Calculated properties

r2SCAN meta-GGA predicts that K4H2ClBr [P2/m] (remark: without LO-TO splitting) has a highest-frequency Γ mode without LO–TO splitting of 618 1/cm.
PET-MAD-S 1.6 (machine-learned potential) predicts that RuCuZn intermetallic [P4/nmm, tetragonal] (in the RuCuAl lattice) (remark: without LO-TO splitting) has a highest-frequency Γ mode without LO–TO splitting of 260 1/cm.
DFT (PBEsol) predicts that SnSi4Ge2C [Cm] (-4.5% biaxial strain in the (001) plane) (remark: without LO-TO splitting) has a highest-frequency Γ mode without LO–TO splitting of 766 1/cm.
r2SCAN meta-GGA gives Y2NiAg [Amm2] (+4.5% shear strain between [001] and [100]) (remark: without LO-TO splitting) a highest-frequency Γ mode without LO–TO splitting of 186 1/cm.
SG4 gives Pb3SrNb2O9 (lead strontium niobium oxide) [P-3m1, trigonal] (remark: without LO-TO splitting) a highest-frequency Γ mode without LO–TO splitting of 847 1/cm.
PET-OMat-S (machine-learned potential) predicts that NbPd2 [I4/mmm] (remark: without LO-TO splitting) has a highest-frequency Γ mode without LO–TO splitting of 199 1/cm.
r2SCAN+rVV10 predicts that GeAs2STe3 [R3m] (on the lattice of GeSb2STe3) (remark: without LO-TO splitting) has a highest-frequency Γ mode without LO–TO splitting of 215 1/cm.
DFT-LDA predicts that NbNiCuAl [F-43m] (remark: without LO-TO splitting) has a highest-frequency Γ mode without LO–TO splitting of 296 1/cm.